Calculations on a junction of two fcc Cu(111) electrodes with 12 B atoms per nm² between them (layers listed bottom to top, parallel close-packed rows, the two electrodes aligned) with RPBE (remark: the same calculation in r2SCAN missed its lab check; an idealized interface; a lower structure may exist) yield a minimum work of separation of 1.69 J m⁻².